Simulation summary

With r2SCAN meta-GGA, we obtain for Sr3Au4 (Immm) a n(Au 5d) per atom summed over filled states of 9.9 and a mean energy of the filled gold 5d states measured from the Fermi level of -4.55 eV.
With r2SCAN meta-GGA, we obtain for TiVInC (P-6m2) a modulus of the vanadium nuclear quadrupole coupling e²Qq/h of 1.51 MHz, a highest nuclear quadrupole resonance frequency of vanadium of 0.323 MHz and a Vzz at the C nucleus of 0.02 ×10²¹ V/m².